DFT results

Hf₂Zr₂RuRh₃ (P1) / r2SCAN+SOC (remark: doubtful: it includes the strain energy of another functional's geometry) / ΔE relative to the Amm2 ordered structure (40% unlike pairs) 29.73 meV per atom